Simulation summary

lead zirconate titanate 50/50 (Pb2ZrTiO6) [P4mm] was studied in HSE06, where its computed bandgap equals 2.89 eV.

Within PBEsol, alpha-trigermanium tetranitride is found to have a volume of 12.5 Å³ per atom.